α-boron, (0001) in-plane biaxial strain of -3%, no out-of-plane cell relaxation; PBEsol; hole eff. mass (directional harmonic avg.) 0.243 m₀; ΔE vs. the undeformed cell 27.86 meV/atom; average in-plane stress (tensile positive) -20.57 GPa; vs measured: unstrained B (β-rhombohedral, R-3m): hole mass 1.8 m_e